Computed values

orthorhombic ScWMo (Imma) was studied in r2SCAN, where its scandium electric field gradient (Vzz) equals 0.27 ×10²¹ V/m², its quadrupole asymmetry parameter for scandium equals 0.98, its unsigned quadrupole coupling constant (QCC) of Sc equals 1.44 MHz, its highest nuclear quadrupole resonance frequency of scandium equals 0.277 MHz, its tungsten electric field gradient (Vzz) equals -14.4 ×10²¹ V/m² and its quadrupole asymmetry parameter for tungsten equals 0.10.

Within r²SCAN+rVV10, Ca2Ga2Se2S3 (P-3m1) is found to have a band center ε_3p − E_VBM of occupied S states of -1.63 eV.

La5YBi6 (C2/m) was studied in r²SCAN+rVV10, where its E_form equals -1.3 eV/atom.

Within r²SCAN+rVV10, C13H7ClF3NO2S (P-1) is found to have a nitrogen 2p occupation number per atom of 1.9, a band center ε_2p − E_VBM of occupied N states of -7.97 eV, a sulfur 3p occupation number per atom of 3.8, a band center ε_3p − E_VBM of occupied S states of -2.68 eV, a chlorine 3p occupation number per atom of 5.1 and a band center ε_3p − E_VBM of occupied Cl states of -2.91 eV.

Within r2SCAN, rhombohedral Bi3Zn2Ta3O14 (R-3m) is found to have a nearest-neighbour bond length d(Zn–O) of 1.86 Å, a nearest-neighbour bond length d(Ta–O) of 1.97 Å and a nearest-neighbour bond length d(Bi–O) of 2.40 Å.

Within r2SCAN, monoclinic TiCoSi (P21/m) is found to have an E_form of -0.7 eV/atom.

Within r2SCAN, tetragonal ScPt4ZnGa2 (P4/mmm) is found to have an unscreened Drude plasma frequency ħω_p of 6.05 eV, a lowest unscreened intraband plasma energy over electric-field directions of 2.19 eV, a first (lowest) plasmon energy of 13.69 eV, a −Re(ε)/Im(ε) at a wavelength of 633 nm of 0.06, an αs (opaque sample) of 40 % and a VLT (10 nm film) of 29 %.

Within r2SCAN, tetragonal MgHfPt2 (P4/mmm) is found to have an interband contribution to ε2 at 0.5 eV of 63, an interband contribution to ε2 at 0.75 eV of 27, an interband contribution to ε2 at 1 eV of 15, an interband contribution to ε2 at 1.25 eV of 12, an interband contribution to ε2 at 1.5 eV of 11 and an interband contribution to ε2 at 2 eV of 9.4.